DFT results

Task: estimate the Stillinger-Weber (force field) result for CdZn3S2Se2 (space group Cmm2, no. 35) (+1.6% biaxial strain parallel to (100)).
Answer: strain energy 4.461 meV atom⁻¹ and direction-averaged in-plane stress σ_ip (positive for tension) 1.978 GPa

Task: estimate the rVV10 result for SnSc2Te4 (space group R-3m, no. 166).
Answer: bulk modulus K 33 GPa

Q: What does PBEsol give for fluorite-type PtAl2 (space group Fm-3m)?
A: The C44 is 47.03 GPa.

Q: What does PBEsol give for Sc2InAl3Cd3O12 (space group Cm, no. 8) (remark: doubtful)?
A: The hole effective mass (harmonic mean over directions) is 3.417 m_e.

Task: estimate the PBE result for PtFeNi2 (space group R3m, no. 160).
Answer: cell volume per atom 12.6 A^3/atom

Task: estimate the PBE result for orthorhombic Ag3Sn (+1.5% strain applied along the [100] axis).
Answer: DOS near E_F (about ±0.2 eV) 0.284 states/eV per atom, strain energy 0.775 meV atom⁻¹ and applied uniaxial stress (σ > 0 for tension) 0.949 GPa

Q: What does LDA give for zinc-blende GaBi (under an applied pressure of 1 GPa) (remark: without LO-TO splitting)?
A: The highest phonon wavenumber at q = 0 (without LO–TO splitting) is 196 1/cm.

Q: What does r2SCAN+D4 give for CaMg2Sb2 (space group P-3m1)?
A: The bulk modulus K is 45 GPa.

Q: What does HSE06 give for ordered Hf0.5Ti0.5O2 (space group Cmmm, no. 65) (keeping the GeTiO4 lattice)?
A: The computed lowest direct bandgap is 4.319 eV.

Task: estimate the r2SCAN result for TiZn2 (space group Fd-3m, no. 227).
Answer: C44 81.34 GPa, largest on-site spin moment 1.047 μB, Poisson's ratio (Hill) 0.228, longitudinal sound velocity v_l (polycrystalline) 5.787 km/s, aggregate shear-wave velocity V_S 3.437 km/s and θ_D^el 461.8 K

Q: What does PET-OMat-S (machine-learned potential) give for PtPd2NiSi2 (space group P-4m2, no. 115)?
A: The C44 is 46.23 GPa.

Task: estimate the r2SCAN result for TaNbW2O8 (space group Cmm2) (+2% biaxial strain in the (010) plane, other dimensions held).
Answer: computed electronic band gap 0.00 eV